Simulation summary

Task: estimate the r²SCAN+rVV10 result for antipolar o-ZrO2 (Pbca) with Si substituted at 6.25% of the cation sites (in-plane cell vectors of the polar phase's (001) plane scaled by +3% biaxial strain, own orientation of lowest energy, one special quasi-random Zr30Si2O64 cell) (remark: not checked against measurements).
Answer: shortest pseudocubic lattice parameter 4.894 Å, intermediate pseudocubic lattice parameter 5.200 Å and largest pseudocubic lattice parameter 5.465 Å

Q: What does RPBE//r²SCAN+rVV10 give for the ligand transfer Cl* + Hacac → acac* + HCl, which hands acac to a top Cu atom (originally bonded to 3 Cl) on CuCl surface with (110) orientation (simulation cell with a 1.60 nm² cross-section parallel to the surface) (remark: not checked against measurements; the product has a lower form; the whole slab distorted, so it may not be the real surface)?
A: The ΔE_rxn (separated reactants → separated products) is 1.43 eV and the E_des of the gaseous product is -0.21 eV.

Q: What does r²SCAN ΔSCF on HSE06 geometries give for an N atom (bonded to 4 Ga at 1.94 to 1.97 Å; 5.9 Å into the GaN from the interface at the N face (000-1) of GaN) in a stack of Si3N4 on the polar faces of GaN (remark: atoms' shifts narrowly missed their lab check; one small model of the interface)?
A: The N 1s XPS peak shift toward higher binding energy from the average position inside the GaN is 0.01 eV.

Q: What does RPBE give for an ordered alloy with Al substituting for 1 of 16 Si atoms in Si [#227] (cell formula Si15Al, SG F-43m, charge 0, tensile axis [111], other σij = 0)?
A: The σ_true (tension, ε = 15%) is 16.6 GPa, the σ_true (tension, ε = 17.5%) is 17.4 GPa, the σ_true (tension, ε = 18.6%) is 17.5 GPa, the σ_true (tension, ε = 20%) is 17.4 GPa and the σ_true (tension, ε = 22.5%) is 16.2 GPa.

Q: What does B2GP-PLYP-D3(BJ)//ωB97X-D3(BJ) give for the gas-phase dissociative ionization e⁻ + tBuNH2 → NHtBu + H⁺ + 2 e⁻ (parent molecule: tert-butylamine) (remark: this method's mean absolute error is over its lab check's limit)?
A: The 0 K thermochemical threshold energy is 17.76 eV.

Task: estimate the DD-PBE0 on HSE06 geometries result for Cl_C–V_Si in 4H-SiC [#186] (4H polytype, charge +1, spin 1, on the hexagonal site of Si and the quasi-cubic site of C, about Cs symmetry, nucleus: Si with 4 C at 1.83 to 1.91 Å, 1.83 Å from the atom with the most spin, mean of 2 alike) (remark: the isotropic part lacks core polarization).
Answer: isotropic hyperfine interaction with the ²⁹Si nucleus 12.5 MHz and ²⁹Si anisotropic hyperfine parameter b (with A∥ = a + 2b) -0.07 MHz

Task: estimate the LAK + Boltzmann transport with a constant mean free path result for LiAu3Sn4 [P63mc] (r2SCAN structure) (remark: not checked against measurements).
Answer: transverse orbital magnetoresistance ratio averaged over three axes for field times mean free path of 100 T nm 1.8 %, transverse orbital magnetoresistance ratio averaged over three axes for field times mean free path of 1000 T nm 41 %, relative resistivity change from orbital motion in a longitudinal magnetic field, averaged over three axes at Bℓ = 100 T nm 0.59 % and relative resistivity change from orbital motion in a longitudinal magnetic field, averaged over three axes at Bℓ = 1000 T nm 7.7 %

Q: What does r²SCAN give for V_Ga–H_i in β-Ga2O3 (charge -2, at a 4-fold site of Ga, 4-fold site of Ga and a 4-fold site of Ga, C1 symmetry, local vibrational mode: the highest of 2, mainly a stretch of O-H)?
A: The H→D isotope shift of the defect's harmonic vibrational frequency is -984.9 cm⁻¹, the harmonic isotopic frequency ratio ω_H/ωD (D substituted for the H atom of the defect) is 1.374 and the Δω_harm (¹⁶O → ¹⁸O at an O site 0.97 Å from the defect H) is -11.7 cm⁻¹.

Task: estimate the DD-PBE0 on HSE06 geometries result for V_Ge–V_Si in zinc-blende SiGe (an ordered alloy, charge -3, spin 1/2, about C1 symmetry, nucleus: Si with 3 Ge at 2.41 to 2.51 Å, 5.55 Å from the atom with the most spin) (remark: sensitive to the k-mesh).
Answer: net spin within the atom's Voronoi cell -0.002 electrons

Q: What does r²SCAN ΔSCF on r²SCAN+rVV10 geometries give for a surface Zn atom (bonded to 4 O; 1.8 Å below the surface's top heavy atom; one of 2 alike) of a-InGaZnO4 (6.9 OH/nm²) (remark: its lab check passed, but had no case like this; one small patch, and a learned potential made the glass; the surface is metastable, as it has a lower form; its calibration, in a metal, may not carry over)?
A: The vacuum-referenced Zn 2p3/2 core-level binding energy calibrated against one experimental peak is 1026.25 eV.

Task: estimate the rev-vdW-DF2 result for the reaction Mo((CH3)3CN)2(N(CH3)2)2(g) + 2 BH3(g) → Mo(s) + 2 BH2N(CH3)2(g) + 8/3 CH3CHCH2(g) + 2 H2(g) + N2(g) (remark: this method missed its lab check, putting depositions too far uphill).
Answer: electronic reaction energy ΔEr -0.86 eV, ΔrG at 200 °C, pi = 1 bar for every gas -4.54 eV, ΔrG at 300 °C, pi = 1 bar for every gas -5.23 eV and ΔrG at 400 °C, pi = 1 bar for every gas -5.91 eV

Task: estimate the r²SCAN result for polar orthorhombic (Pca21) ZrO2 with Gd on 6.25% of the cation sites and F on 3.12% of the anion sites (at zero stress, one Zr30Gd2O62F2 SQS realization, spatially uniform switching, roles of polar and spacer layers exchanged) (remark: the same calculation in r2SCAN+rVV10 missed its lab check; real films switch at far lower fields).
Answer: theoretical intrinsic coercivity from the steepest slope of the polarization-reversal path, forward 8.8 MV/cm and intrinsic Ec from the steepest slope of the path (backward) 4.9 MV/cm

Q: What does PBE0-D3(BJ)//ωB97X-D3(BJ) give for Cl-atom loss on electron ionization of gaseous NiFCl (products: NiF⁺ + Cl + 2 e⁻) (remark: not checked against measurements)?
A: The 0 K thermochemical threshold energy is 13.39 eV.

Q: What does RPBE//rev-vdW-DF2 give for Al9Ir2 [#14]?
A: The enthalpy of formation at 298 K (harmonic approximation) is -0.509 eV per atom.

Q: What does r²SCAN on r²SCAN+rVV10 geometries give for a C atom (in C4CrO4; bonded to O and Cr; one of 2 alike) of reacted Cr(CO)6 (split into C4CrO4 (on Ru) and 2 × CO (on Ru)) on pristine ruthenium (0001) substrate (adsorbate coverage of 0.99 per nm²) (remark: other products may be lower)?
A: The ground-state QTAIM charge of C is 0.93 e, the q_Bader(C) with the core hole (hole charge included) is 0.32 e and the gain in QTAIM electron population of the adsorbate due to the core hole (exaggerates the charge transfer) is 0.93.

Q: What does RPBE give for Ni2/Cu(111) (lowest-energy structure found, unreacted with the surface) (remark: the same calculation in r2SCAN+rVV10 missed its lab check)?
A: The Eb = [n E_adatom/slab − E_cluster/slab − (n − 1) E_slab]/n is 0.26 eV, the reaction energy for cluster(N) → cluster(N−1) + isolated adatom, all adsorbed is 0.53 eV, the energy per metal atom referenced to the bulk phase of the metal is 1.29 eV and the average binding energy per atom of the supported cluster, free-atom reference (positive = bound) is 2.85 eV.